DFT results

We ran TASK on a Si vacancy with added H near the interface of SiO2 on Si(001) (model 3) (3.4 Å into the Si from interface 1) (remark: one site in one model; one charge is only metastable; the same calculation in HSE06 missed its lab check) and found that its Et − Ev (+1/0), Si is -0.14 eV.
When interstitial H near the interfaces of HfO2 on an interfacial SiO2 layer on Si(001) (0.2 Å into the amorphous SiO2 from interface 1, the upper (001) face of Si against SiO2, bonded to 2 Si at charge +1, bonded to 1 Si at charge -1) is calculated with HSE06 hybrid DFT (remark: one site in one model; a metastable level; its depth differs with its charge; this method missed its lab check), the Et − Ev (+1/0), Si is 0.79 eV, the trap level depth Ec − Et for the +1/0 transition, relative to Ec of silicon is 0.34 eV, the trap energy ET − EV for the +1/0 transition, with respect to the a-SiO2 valence band is 4.73 eV, the depth of the (+1/0) defect level below the conduction band edge of amorphous SiO2 is 2.74 eV, the trap energy ET − EV for the +1/0 transition, with respect to the a-HfO2 valence band is 3.99 eV and the depth of the (+1/0) defect level below the conduction band edge of amorphous HfO2 is 1.57 eV.